Calculated properties

Crystal	System	Method	Remark	Shortest S–Mo bond length to the surface [Å]	Maximum S–Mo bond distance to the substrate [Å]	z − z(top heavy atom of the adsorbate-free surface) [Å]
clean Mo(110) surface	S atom (bonded to 4 Mo of the surface) of reacted SF6 (split into S (on Mo) and 6 × F (on Mo)), surface concentration Γ = 0.89 nm⁻²	r2SCAN+rVV10	other products may be lower	2.38	2.81	1.7